At the DFT-PBEsol level, Cs₃MoO₃H₃ [R3, no. 146] (+1% strain applied along the [11̄00] axis) shows a calculated direct band gap of 2.881 eV.

At the PBEsol+D3(BJ) level, InO [P4₁2₁2, no. 92] shows a calculated direct band gap of 2.519 eV.